Y₂Pd₂Sn [C2/c] by DFT (r2SCAN) → heat of formation -0.94 eV atom⁻¹